DFT results

## EuIrSi₃ in I4mm
r²SCAN results
mean Bader basin volume (Eu): 17.7 Å³
mean Bader basin volume (Ir): 25.6 Å³
mean Bader basin volume (Si): 14.9 Å³